First-principles data

## orthorhombic Hf₂ZrAs [Cmcm]
DFT-r2SCAN results
reflectance at 450 nm: 47 %
reflectance at 550 nm: 53 %
reflectance at 633 nm: 55 %
reflectance at 650 nm: 55 %

## monoclinic Ca₂Cu₃Al₂ [C2/m]
DFT-r2SCAN results
reflectance at 450 nm: 49 %
reflectance at 550 nm: 55 %
reflectance at 633 nm: 62 %
reflectance at 650 nm: 63 %

## tetragonal NaIr₂Ga₂ [P4/mbm]
DFT-r2SCAN results
reflectance at 450 nm: 49 %
reflectance at 550 nm: 48 %
reflectance at 633 nm: 51 %
reflectance at 650 nm: 52 %

## tetragonal Ta₄CoP [I422]
DFT-r2SCAN results
reflectance at 450 nm: 53 %
reflectance at 550 nm: 52 %
reflectance at 633 nm: 54 %
reflectance at 650 nm: 55 %

## trigonal ordered NbSe₀.₅S₁.₅ [P3m1]
r²SCAN+rVV10 results
reflectance at 450 nm: 37 %
reflectance at 550 nm: 31 %
reflectance at 633 nm: 31 %
reflectance at 650 nm: 31 %

## orthorhombic NiCu₃ [Pmmn]
DFT-r2SCAN results
reflectance at 450 nm: 60 %
reflectance at 550 nm: 63 %
reflectance at 633 nm: 65 %
reflectance at 650 nm: 65 %

## In2AlSe4 [I-42m]
r²SCAN+rVV10 results
reflectance at 450 nm: 24 %
reflectance at 550 nm: 21 %
reflectance at 633 nm: 19 %
reflectance at 650 nm: 18 %

## rhombohedral Ca₄MgAl₂ [R3̄m]
DFT-r2SCAN results
reflectance at 450 nm: 56 %
reflectance at 550 nm: 46 %
reflectance at 633 nm: 42 %
reflectance at 650 nm: 43 %

## Ti2RhGa [Cmmm]
DFT-r2SCAN results
reflectance at 450 nm: 51 %
reflectance at 550 nm: 58 %
reflectance at 633 nm: 56 %
reflectance at 650 nm: 55 %

## tetragonal Ba₂AgAu₃In₄ [P4̄m2]
DFT-r2SCAN results
reflectance at 450 nm: 60 %
reflectance at 550 nm: 66 %
reflectance at 633 nm: 69 %
reflectance at 650 nm: 69 %

## LaPdAl4 [Cmcm]
DFT-r2SCAN results
reflectance at 450 nm: 59 %
reflectance at 550 nm: 60 %
reflectance at 633 nm: 61 %
reflectance at 650 nm: 61 %

## Sr2IrZn3Ga4 [P-4m2]
DFT-r2SCAN results
reflectance at 450 nm: 49 %
reflectance at 550 nm: 57 %
reflectance at 633 nm: 70 %
reflectance at 650 nm: 71 %

## rhombohedral Ca₄Rh₉Ga₅ [R3̄m]
DFT-r2SCAN results
reflectance at 450 nm: 58 %
reflectance at 550 nm: 65 %
reflectance at 633 nm: 62 %
reflectance at 650 nm: 62 %

## CePaN2 [R-3m]
DFT-r2SCAN results
reflectance at 450 nm: 24 %
reflectance at 550 nm: 27 %
reflectance at 633 nm: 38 %
reflectance at 650 nm: 42 %

## orthorhombic Ba₆PtAu₅ [Cmmm]
DFT-r2SCAN results
reflectance at 450 nm: 32 %
reflectance at 550 nm: 30 %
reflectance at 633 nm: 31 %
reflectance at 650 nm: 33 %

## monoclinic VCrSi₄ [C2/m]
DFT-r2SCAN results
reflectance at 450 nm: 48 %
reflectance at 550 nm: 45 %
reflectance at 633 nm: 42 %
reflectance at 650 nm: 41 %

## rhombohedral Ba₂Pt₆BAs [R3̄m]
DFT-r2SCAN results
reflectance at 450 nm: 48 %
reflectance at 550 nm: 55 %
reflectance at 633 nm: 55 %
reflectance at 650 nm: 55 %

## monoclinic ScTi₅C₆ [C2/m]
DFT-r2SCAN results
reflectance at 450 nm: 41 %
reflectance at 550 nm: 43 %
reflectance at 633 nm: 48 %
reflectance at 650 nm: 49 %

## orthorhombic Ti₂MoAu₂ [Cmmm]
DFT-r2SCAN results
reflectance at 450 nm: 56 %
reflectance at 550 nm: 61 %
reflectance at 633 nm: 59 %
reflectance at 650 nm: 58 %

## monoclinic La₂Zn₂Ge [C2/m]
DFT-r2SCAN results
reflectance at 450 nm: 55 %
reflectance at 550 nm: 60 %
reflectance at 633 nm: 58 %
reflectance at 650 nm: 57 %

## orthorhombic Y₃SbTe₂ [Immm]
r²SCAN+rVV10 results
reflectance at 450 nm: 27 %
reflectance at 550 nm: 22 %
reflectance at 633 nm: 18 %
reflectance at 650 nm: 18 %

## FeCoRh2 [I-4m2]
DFT-r2SCAN results
reflectance at 450 nm: 66 %
reflectance at 550 nm: 66 %
reflectance at 633 nm: 65 %
reflectance at 650 nm: 64 %

## monoclinic Y₄BiTe₂Se [P2/m]
r²SCAN+rVV10 results
reflectance at 450 nm: 26 %
reflectance at 550 nm: 26 %
reflectance at 633 nm: 27 %
reflectance at 650 nm: 28 %

## orthorhombic La₂Ni₃Ge₅ [Ibam]
DFT-r2SCAN results
reflectance at 450 nm: 47 %
reflectance at 550 nm: 50 %
reflectance at 633 nm: 51 %
reflectance at 650 nm: 51 %